Crystal	System	Theory	Remark	Upper-limit estimate of log10(k_∞ / s⁻¹) at T = 200 °C	Upper-limit estimate of log10(k_∞ / s⁻¹) at T = 300 °C	Upper-limit estimate of log10(k_∞ / s⁻¹) at T = 400 °C
the gas-phase reaction BMe2(NH2) → BMe2 + NH2	-	a collision-limit estimate on r2SCAN-D4//PBE0-D3(BJ)	not checked against measurements	-39.9	-29.6	-22.3
the gas-phase reaction Hf(iBu)(NMe2)3 → Hf(NMe2)3 + iBu	-	a collision-limit estimate on ωB97M-V//PBE0-D3(BJ)	not checked against measurements	-15.8	-9.4	-5.0
gas-phase reaction SiMe3(NMe2) → SiMe3 + NMe2	-	a collision-limit estimate on CCSD(T)//PBE0-D3(BJ)	not checked against measurements	-24.6	-16.9	-11.5
the gas-phase reaction Mn(MeCp)(CO)3 → Mn(CO)3 + MeCp	-	a collision-limit estimate on PBE0-D3(BJ)	not checked against measurements; a ground state's spin is unsure	-25.0	-16.7	-10.9
gas-phase reaction TeFCl → TeCl + F	-	a collision-limit estimate on PBE0-D3(BJ)	not checked against measurements; spin-orbit coupling is treated only roughly	-21.0	-14.6	-10.0
gas-phase reaction Te(iBu)2 → Te(iBu) + iBu	-	a collision-limit estimate on ωB97M(2)//PBE0-D3(BJ)	not checked against measurements	-4.8	-0.4	2.7
gas-phase reaction Hf(iPr)(NMe2)3 → Hf(NMe2)3 + iPr	-	a collision-limit estimate on r2SCAN-D4//PBE0-D3(BJ)	not checked against measurements	-8.9	-3.9	-0.4
gas-phase reaction BMe(NH2)2 → B(NH2)2 + Me	-	a collision-limit estimate on PBE0-D3(BJ)	not checked against measurements	-28.4	-20.2	-14.4
the gas-phase reaction CH2I2 → CH2I + I	-	a collision-limit estimate on ωB97M(2)//PBE0-D3(BJ)	not checked against measurements	-6.8	-2.6	0.3
gas-phase reaction Cu(hfac)2 → Cu(hfac) + hfac	hfac: hexafluoroacetylacetonato	a collision-limit estimate on PBE0-D3(BJ)	not checked against measurements	-13.9	-7.7	-3.3
the gas-phase reaction YCl3 → YCl2 + Cl	-	a collision-limit estimate on ωB97M(2)//PBE0-D3(BJ)	not checked against measurements	-39.0	-29.2	-22.3
gas-phase reaction CoBr → Co + Br	-	a collision-limit estimate on ωB97M(2)//PBE0-D3(BJ)	not checked against measurements	-19.5	-13.5	-9.3